Crystal, Case, Method, Remark, Log10 of the rate constant of the reaction from the adsorbed state in s⁻¹ (250 °C)
methyl-functionalized amorphous SiO₂ (model of SiOCH) with 2.8 Si-CH₃/nm² and 1.4 OH/nm², "reaction O-[C3H9Si]* + AlEt3 → O-AlEt2* + [C3H9Si]Et (AlEt3 = triethylaluminium) at a full inhibitor layer of (dimethylamino)trimethylsilane (bound by SiMe3(NMe2) + H* → SiC3H9* + C2H7N; 0.7 per nm²), 1.45 nm² periodic slab, gas held at 10 Pa", transition-state theory on HSE06-D3(BJ)//r2SCAN+rVV10, not checked against measurements; one patch of a glass that a learned potential made; the slab may have a lower form; with estimated vibrations, -5.3